compound & space group & system & theory & result \\
\hline
ordered Sn$_{0.125}$Si$_{0.875}$ & P-43m & neutral Va$_{\mathrm{Si}}$ (next to 4 Si), Si-rich environment, 32 atoms per supercell & LDA & energy of formation 2.58 eV \\
FeCoB & Fmmm & (110) slab, t$_{film}$ = 3.5 Å & PBEsol & mean NN distance 1.957 Å; slab thickness d between the centres of the outermost atoms 2.450 Å; smallest interatomic separation 1.825 Å \\